Simulation summary

Calculations on an excess chlorine atom in a-TaC (avg. over cells, w/o ZPE) with DFT-r2SCAN (remark: not checked against measurements; an unconverged hop may be higher; leaves out a cell with no converged saddle; for H in metallic glasses such barriers are mostly above the measured ones; a learned potential made the glass) yield an activation energy of permeation (per atom, from Cl2 gas) of 4.21 eV.
With PBEsol on rescaled r2SCAN geometries, we obtain for an excess boron atom in a-Ti₃₅Al₁₅N₅₀ (one supercell, rate-limiting saddle of the lowest-barrier percolating path, N at 1.36 Å and Ti at 2.14, 2.21 and 2.40 Å nearby, without ZPE) (remark: not checked against measurements; the glass itself settled at a saddle, which makes this unsure; for H in metallic glasses such barriers are mostly above the measured ones; a learned potential made the glass) an activation energy of permeation (per atom, from α-rhombohedral B) of 2.32 eV.